Computed values

Task: estimate the r2SCAN+rVV10 result for Cd5P2I4 in C222.
Answer: enthalpy of formation -0.43 eV/atom

Q: What does r2SCAN give for Hf4 Mo2 N1 O1 Zr2 in I4/mmm, tetragonal?
A: The magnetic moment is 0.00 μ_B/atom.

Task: estimate the Boltzmann equation in r2SCAN+rVV10 result for Ga1 In1 Te2 in Cm, monoclinic.
Answer: ratio of coherence conductivity κc to total lattice thermal conductivity κL at 300 K (BTE with the r2SCAN functional) 1.38 %, κph anisotropy ratio (max/min, 300 K, r2SCAN-BTE) 6.83, lattice contribution to the thermal conductivity along the least conducting axis at 300 K, calculated by solving the BTE with the r²SCAN functional 0.89 W m⁻¹ K⁻¹, mean relative phonon linewidth at 300 K (BTE, r2SCAN) 1.01 % and directionally averaged lattice thermal conductivity κL at 300 K from the r2SCAN phonon BTE 3.21 W m⁻¹ K⁻¹

Q: What does PBEsol give for the rock-salt GeAs (1 0 0) surface?
A: The work function φ is 4.60 eV.